DFT results

[transition-state theory with Eckart tunneling on PW6B95-D3(BJ)//ωB97X-D3(BJ)] the gas-phase reaction HfI4 + Si(OH)3(Si(OH)3) → Hf(Si(OH)3)I3 + SiI(OH)3, second reactant: a molecular model of an oxygen vacancy, which is an Si-Si bond; surface modeled: silica (remark: not checked against measurements; the pair has a much lower bound form, so the molecule may stay on the site instead; another of the model's groups binds in the highest saddle, which may lie too low): log10(k∞/cm³ molecule⁻¹ s⁻¹) at 100 °C = -22.1, log10(k∞/cm³ molecule⁻¹ s⁻¹) at 200 °C = -20.9, log10(k∞/cm³ molecule⁻¹ s⁻¹) at 300 °C = -20.1, log10(k∞/cm³ molecule⁻¹ s⁻¹) at 400 °C = -19.5
[transition-state theory with Eckart tunneling on PW6B95-D3(BJ)//ωB97X-D3(BJ)] gas-phase protolysis Pt(CH3)2(cod) + HI → Pt(CH3)(cod)I + CH4, cod: 1,5-cyclooctadiene (remark: the same calculation in ωB97M-V missed its lab check on rates): log10(k∞/cm³ molecule⁻¹ s⁻¹) at 100 °C = -16.7, log10(k∞/cm³ molecule⁻¹ s⁻¹) at 200 °C = -16.2, log10(k∞/cm³ molecule⁻¹ s⁻¹) at 300 °C = -15.8, log10(k∞/cm³ molecule⁻¹ s⁻¹) at 400 °C = -15.5
[transition-state theory with Eckart tunneling on CCSD(T)//ωB97X-D3(BJ)] homogeneous gas-phase protolytic reaction between MoO2Br2 and H2O2 producing MoO2(OOH)Br and HBr (remark: the same calculation in ωB97M-V missed its lab check on rates; its basis overbinds saddles with such heavy atoms, so the barrier is probably too low): log10(k∞/cm³ molecule⁻¹ s⁻¹) at 100 °C = -20.7, log10(k∞/cm³ molecule⁻¹ s⁻¹) at 200 °C = -19.4, log10(k∞/cm³ molecule⁻¹ s⁻¹) at 300 °C = -18.6, log10(k∞/cm³ molecule⁻¹ s⁻¹) at 400 °C = -18.0
[transition-state theory with Eckart tunneling on PBE0-D3(BJ)//ωB97X-D3(BJ)] homogeneous gas reaction in which SiH2I2 and BH3 swap ligands to yield SiH3I and BH2I (remark: not checked against measurements): log10(k∞/cm³ molecule⁻¹ s⁻¹) at 100 °C = -16.5, log10(k∞/cm³ molecule⁻¹ s⁻¹) at 200 °C = -15.8, log10(k∞/cm³ molecule⁻¹ s⁻¹) at 300 °C = -15.4, log10(k∞/cm³ molecule⁻¹ s⁻¹) at 400 °C = -15.0
[transition-state theory with Eckart tunneling on CCSD(T)//ωB97X-D3(BJ)] reaction of Al(CH3)3 with Si2H6 to form Al(SiH3)(CH3)2 and SiH3CH3 in the gas phase (remark: not checked against measurements): log10(k∞/cm³ molecule⁻¹ s⁻¹) at 100 °C = -34.7, log10(k∞/cm³ molecule⁻¹ s⁻¹) at 200 °C = -30.5, log10(k∞/cm³ molecule⁻¹ s⁻¹) at 300 °C = -27.7, log10(k∞/cm³ molecule⁻¹ s⁻¹) at 400 °C = -25.7
[transition-state theory with Eckart tunneling on r2SCAN-D4//ωB97X-D3(BJ)] gas-phase ligand exchange Rh(C2H4)2Cp + AlCl3 → Rh(C2H4)2Cl + AlCpCl2 (remark: not checked against measurements; in ωB97M-V at 300 °C it's limited by the products' separation, so only an upper bound; a lower saddle may exist): log10(k∞/cm³ molecule⁻¹ s⁻¹) at 100 °C = -27.6, log10(k∞/cm³ molecule⁻¹ s⁻¹) at 200 °C = -23.5, log10(k∞/cm³ molecule⁻¹ s⁻¹) at 300 °C = -20.8, log10(k∞/cm³ molecule⁻¹ s⁻¹) at 400 °C = -18.9
[transition-state theory with Eckart tunneling on PW6B95-D3(BJ)//ωB97X-D3(BJ)] gas-phase reaction WF6 + cyclo[OSiH2OSiH2OSiH2OSiH2] → W(OSiH2OSiH2OSiH2OSiH2F)F5, second reactant: a molecular model of a siloxane ring of four Si; surface modeled: silica (remark: not checked against measurements; part of the path wasn't followed, so the barrier may be higher): log10(k∞/cm³ molecule⁻¹ s⁻¹) at 100 °C = -25.4, log10(k∞/cm³ molecule⁻¹ s⁻¹) at 200 °C = -23.4, log10(k∞/cm³ molecule⁻¹ s⁻¹) at 300 °C = -22.0, log10(k∞/cm³ molecule⁻¹ s⁻¹) at 400 °C = -21.0
[transition-state theory with Eckart tunneling on r2SCAN-D4//ωB97X-D3(BJ)] the gas-phase abstraction MoO2Br2 + CH3 → MoO2Br + CH3Br (remark: not checked against measurements): log10(k∞/cm³ molecule⁻¹ s⁻¹) at 100 °C = -20.8, log10(k∞/cm³ molecule⁻¹ s⁻¹) at 200 °C = -18.1, log10(k∞/cm³ molecule⁻¹ s⁻¹) at 300 °C = -16.5, log10(k∞/cm³ molecule⁻¹ s⁻¹) at 400 °C = -15.6
[transition-state theory with Eckart tunneling on PBE0-D3(BJ)//ωB97X-D3(BJ)] vapor-phase conversion of Al(C2H5)3 and CH3 into Al(C2H4)(C2H5)2 and CH4 by an abstraction mechanism: log10(k∞/cm³ molecule⁻¹ s⁻¹) at 100 °C = -16.6, log10(k∞/cm³ molecule⁻¹ s⁻¹) at 200 °C = -15.9, log10(k∞/cm³ molecule⁻¹ s⁻¹) at 300 °C = -15.4, log10(k∞/cm³ molecule⁻¹ s⁻¹) at 400 °C = -15.0
[transition-state theory with Eckart tunneling on ωB97M-V//ωB97X-D3(BJ)] gas-phase reaction HfCp2Cl2 + C6H5OH → Hf(OC6H5)CpCl2 + CpH, second reactant: a molecular model of a phenolic hydroxyl; surface modeled: an oxidised carbon mask, or a resist (remark: not checked against measurements; part of the path wasn't followed, so the barrier may be higher): log10(k∞/cm³ molecule⁻¹ s⁻¹) at 100 °C = -25.1, log10(k∞/cm³ molecule⁻¹ s⁻¹) at 200 °C = -23.3, log10(k∞/cm³ molecule⁻¹ s⁻¹) at 300 °C = -22.1, log10(k∞/cm³ molecule⁻¹ s⁻¹) at 400 °C = -21.2
[transition-state theory with Eckart tunneling on r2SCAN-D4//ωB97X-D3(BJ)] vapor-phase oxidative addition reaction between Rh(acac)(CO) and SiH2Cl2 yielding Rh(SiH2Cl)(acac)Cl(CO), acac: acetylacetonate (remark: the same calculation in ωB97M-V missed its lab check on rates; in ωB97M-V at 300 °C it's limited by collisions, so only an upper bound; overstated, as the saddle lies below the reactants; may be far slower at low pressure): log10(k∞/cm³ molecule⁻¹ s⁻¹) at 100 °C = -9.6, log10(k∞/cm³ molecule⁻¹ s⁻¹) at 200 °C = -9.5, log10(k∞/cm³ molecule⁻¹ s⁻¹) at 300 °C = -9.5, log10(k∞/cm³ molecule⁻¹ s⁻¹) at 400 °C = -9.5
[transition-state theory with Eckart tunneling on PBE0-D3(BJ)//ωB97X-D3(BJ)] gas-phase oxidative addition of CH4 to Ni(CO)3 to form NiH(CH3)(CO)3 (remark: the same calculation in ωB97M-V missed its lab check on rates; a far lower saddle may exist; may be far slower at low pressure): log10(k∞/cm³ molecule⁻¹ s⁻¹) at 100 °C = -42.9, log10(k∞/cm³ molecule⁻¹ s⁻¹) at 200 °C = -36.5, log10(k∞/cm³ molecule⁻¹ s⁻¹) at 300 °C = -32.3, log10(k∞/cm³ molecule⁻¹ s⁻¹) at 400 °C = -29.3